According to linear response in r2SCAN, CsCl-type FeTi has an electron-phonon mass enhancement parameter λ at the r2SCAN level of 0.10. According to linear response in r2SCAN, PdIn2Te3 (space group P-3m1) has an electron-phonon mass enhancement parameter λ at the r2SCAN level of 0.78. At the linear response in r2SCAN level, tetragonal NiYAsO (space group P4/nmm) shows an electron-phonon mass enhancement parameter λ at the r2SCAN level of 0.62. At the linear response in r2SCAN level, cubic CdBa (space group Pm-3m) shows an electron-phonon mass enhancement parameter λ at the r2SCAN level of 0.46. At the linear response in r2SCAN level, cubic Laves phase Rh2La shows an electron-phonon mass enhancement parameter λ at the r2SCAN level of 0.31. According to linear response in r2SCAN, cubic TcY2H6 (space group Fm-3m) has an electron-phonon mass enhancement parameter λ at the r2SCAN level of 1.59. According to linear response in r2SCAN, cubic Pb3Li (space group Pm-3m) has an electron-phonon mass enhancement parameter λ at the r2SCAN level of 1.33. According to linear response in r2SCAN, cubic Hg2YLu (space group Fm-3m) has an electron-phonon mass enhancement parameter λ at the r2SCAN level of 0.50. According to linear response in r2SCAN, Rb2Nb4O5F2 (space group I4/mmm) has an electron-phonon mass enhancement parameter λ at the r2SCAN level of 0.22. At the linear response in r2SCAN level, orthorhombic AlAuSr (space group Pnma) shows an electron-phonon mass enhancement parameter λ at the r2SCAN level of 0.34. According to linear response in r2SCAN, orthorhombic Rh3Ru2Sr2B4 (space group Fmmm) has an electron-phonon mass enhancement parameter λ at the r2SCAN level of 0.55. At the linear response in r2SCAN level, orthorhombic AuRh2La2 (space group Cmmm) shows an electron-phonon mass enhancement parameter λ at the r2SCAN level of 0.66. According to linear response in r2SCAN, tetragonal AlTc2Si2 (space group I4/mmm) has an electron-phonon mass enhancement parameter λ at the r2SCAN level of 0.69. At the linear response in r2SCAN level, tetragonal Ru4YCaSi4 (space group P4/mmm) shows an electron-phonon mass enhancement parameter λ at the r2SCAN level of 0.32. According to linear response in r2SCAN, TiRuIrIn (space group P42/mmc) has an electron-phonon mass enhancement parameter λ at the r2SCAN level of 0.10. According to linear response in r2SCAN, hexagonal Au3Rb2Te3 (space group P-62m) has an electron-phonon mass enhancement parameter λ at the r2SCAN level of 0.27.